{"compound": "monoclinic HfTa4", "space_group": "C2/m, no. 12", "method": "vdW-DF3-opt2", "N(E) within ~0.2 eV of EF [states/eV per atom]": 1.489}
{"compound": "triclinic K2TlBiI4Br2", "space_group": "P1, no. 1", "method": "MACE-MPA-0+D3(BJ) (machine-learned potential)", "lowest Γ-point phonon frequency excluding acoustic modes (imaginary reported as negative) [1/cm]": 25.91}